First-principles data

* (100) tetragonal ScHf2Si2 surface [P4/mbm], film thickness 7.0 Å: HSE03+SOC density of states within about 0.2 eV of the Fermi energy 0.729 states/eV per atom
* Y2Fe3RuAs2P2 [C2]: MACE-MPA-0 (machine-learned potential) polycrystalline shear wave velocity 3.112 km/s, Debye temperature from elastic constants 416.9 K